First-principles data

- orthorhombic Cd2Hg4Zn6Te9Se3 in Fmm2: N12 (remark: doubtful: it includes the strain energy of another functional's geometry) CdHg2Zn3Se6–CdHg2Zn3Te6 mixing energy (Pmm2 endmembers as reference) 3.768 meV/atom
- TaFeB in P-62m, (10-10) surface, 10.2 Å film: r2SCAN (remark: doubtful) total magnetic moment per atom 0.25 μB per atom